{"formula": "Pd3CuGa2", "sg": "P4/mmm", "xc": "DFT (PBEsol)", "resistivity times mean free path, ρλ (along c) [10⁻¹⁶ Ω m²]": 18.70}
{"formula": "Ti3MoNi2", "sg": "P4/mmm", "xc": "r2SCAN meta-GGA", "resistivity times mean free path, ρλ (along c) [10⁻¹⁶ Ω m²]": 13.39}
{"formula": "SrMgRh₂Ge₂", "sg": "#164", "case": "at the lattice parameters of CaMgRh₂Ge₂", "xc": "r2SCAN meta-GGA", "resistivity times mean free path, ρλ (along c) [10⁻¹⁶ Ω m²]": 24.84}
{"formula": "SrAg₂GaSn", "sg": "#107", "xc": "r2SCAN meta-GGA", "resistivity times mean free path, ρλ (along c) [10⁻¹⁶ Ω m²]": 11.29}
{"formula": "Y₂Pt₃Zn", "sg": "#166", "xc": "r2SCAN meta-GGA", "resistivity times mean free path, ρλ (along c) [10⁻¹⁶ Ω m²]": 9.929}
{"formula": "ScPt₂In", "sg": "#123", "xc": "r2SCAN meta-GGA", "resistivity times mean free path, ρλ (along c) [10⁻¹⁶ Ω m²]": 105.0}
{"formula": "LaPt₃Cu₂", "sg": "#191", "case": "at the lattice parameters of LaNi₃Cu₂", "xc": "r2SCAN meta-GGA", "resistivity times mean free path, ρλ (along c) [10⁻¹⁶ Ω m²]": 7.777}
{"formula": "SrMgAg", "sg": "#139", "xc": "DFT (PBEsol)", "resistivity times mean free path, ρλ (along c) [10⁻¹⁶ Ω m²]": 23.80}
{"formula": "Sr2Cu2GeSi", "sg": "P4mm", "xc": "r2SCAN meta-GGA", "resistivity times mean free path, ρλ (along c) [10⁻¹⁶ Ω m²]": 118.0}
{"formula": "BaAgZnAs₂", "sg": "#119", "case": "at the lattice parameters of BaCuZnAs₂", "xc": "r2SCAN meta-GGA", "resistivity times mean free path, ρλ (along c) [10⁻¹⁶ Ω m²]": 19.94}
{"formula": "Nb₄TiMo", "sg": "#164", "xc": "DFT (PBEsol)", "resistivity times mean free path, ρλ (along c) [10⁻¹⁶ Ω m²]": 5.674}
{"formula": "CaNiSiGe2", "sg": "I4mm", "case": "on the lattice of CaPtSiGe2", "xc": "DFT (PBEsol)", "resistivity times mean free path, ρλ (along c) [10⁻¹⁶ Ω m²]": 18.23}
{"formula": "Zr₂CuH₂", "sg": "#139", "case": "at the lattice parameters of Zr₂PdH₂", "xc": "r2SCAN meta-GGA", "resistivity times mean free path, ρλ (along c) [10⁻¹⁶ Ω m²]": 12.98}
{"formula": "TaW₄", "sg": "#139", "xc": "r2SCAN meta-GGA", "resistivity times mean free path, ρλ (along c) [10⁻¹⁶ Ω m²]": 13.70}
{"formula": "Zr₃ZnAl₂", "sg": "#123", "xc": "r2SCAN meta-GGA", "resistivity times mean free path, ρλ (along c) [10⁻¹⁶ Ω m²]": 22.10}
{"formula": "WNi₃Cu₂", "sg": "#123", "xc": "r2SCAN meta-GGA", "resistivity times mean free path, ρλ (along c) [10⁻¹⁶ Ω m²]": 9.401}
{"formula": "HfPdCu", "sg": "#129", "xc": "r2SCAN meta-GGA", "resistivity times mean free path, ρλ (along c) [10⁻¹⁶ Ω m²]": 23.02}
{"formula": "Hf3Zn2Ga", "sg": "P4/mmm", "xc": "r2SCAN meta-GGA", "resistivity times mean free path, ρλ (along c) [10⁻¹⁶ Ω m²]": 55.67}
{"formula": "W₂Ru", "sg": "#123", "case": "at the lattice parameters of Ta₂Ru", "xc": "DFT (PBEsol)", "resistivity times mean free path, ρλ (along c) [10⁻¹⁶ Ω m²]": 12.89}
{"formula": "AgCuAl₄", "sg": "#166", "case": "at the lattice parameters of RuCuAl₄", "xc": "DFT (PBEsol)", "resistivity times mean free path, ρλ (along c) [10⁻¹⁶ Ω m²]": 10.64}
{"formula": "Ag₂CuAl₃", "sg": "#164", "case": "at the lattice parameters of Pd₂CuAl₃", "xc": "DFT (PBEsol)", "resistivity times mean free path, ρλ (along c) [10⁻¹⁶ Ω m²]": 10.87}
{"formula": "LaScRhSi2", "sg": "I-4m2", "xc": "r2SCAN meta-GGA", "resistivity times mean free path, ρλ (along c) [10⁻¹⁶ Ω m²]": 21.53}
{"formula": "Cd₂Zn₃Al", "sg": "#166", "case": "at the lattice parameters of Mg₂Zn₃Al", "xc": "DFT (PBEsol)", "resistivity times mean free path, ρλ (along c) [10⁻¹⁶ Ω m²]": 7.653}
{"formula": "BaCuGa", "sg": "P4/nmm", "case": "on the lattice of BaPdGa", "xc": "r2SCAN meta-GGA", "resistivity times mean free path, ρλ (along c) [10⁻¹⁶ Ω m²]": 62.30}
{"formula": "ordered Hf₀.₅Zr₀.₅In₀.₅Al₀.₅", "sg": "#99", "case": "at the lattice parameters of HfTiInAl", "xc": "DFT (PBEsol)", "remark": "doubtful", "resistivity times mean free path, ρλ (along c) [10⁻¹⁶ Ω m²]": 28.92}
{"formula": "AgB", "sg": "#166", "xc": "r2SCAN meta-GGA", "resistivity times mean free path, ρλ (along c) [10⁻¹⁶ Ω m²]": 16.58}
{"formula": "WSi₂C₃", "sg": "#156", "xc": "EV93", "resistivity times mean free path, ρλ (along c) [10⁻¹⁶ Ω m²]": 51.56}
{"formula": "SrCuPdGa₂", "sg": "#119", "xc": "r2SCAN meta-GGA", "resistivity times mean free path, ρλ (along c) [10⁻¹⁶ Ω m²]": 16.57}
{"formula": "TiN", "sg": "#189", "xc": "r2SCAN meta-GGA", "resistivity times mean free path, ρλ (along c) [10⁻¹⁶ Ω m²]": 5.421}
{"formula": "ordered Ba₀.₇₅Sr₀.₂₅", "sg": "#187", "xc": "DFT (PBEsol)", "resistivity times mean free path, ρλ (along c) [10⁻¹⁶ Ω m²]": 30.95}
{"formula": "ScSe", "sg": "#186", "xc": "r2SCAN meta-GGA", "remark": "doubtful: two programs disagree under PBEsol", "resistivity times mean free path, ρλ (along c) [10⁻¹⁶ Ω m²]": 8.532}
{"formula": "RuCu₃", "sg": "#187", "xc": "r2SCAN meta-GGA", "resistivity times mean free path, ρλ (along c) [10⁻¹⁶ Ω m²]": 12.50}